Calculated properties

We ran MS1 on 2H-GaS (+1.5% uniaxial strain along [11-20]) and found that its directionally averaged hole effective mass (harmonic mean) is 0.559 m_0.